Simulation summary

[r2SCAN with HSE06 band edges] anosovite-type Ta3N5, substitutional zirconium impurity at the tantalum site, Wyckoff position 4c, coordinated by 6 N at an average distance of 2.08 Å (remark: this method missed its lab check): highest stable charge state = 3 e, lower end of the stable charge-state range = -1 e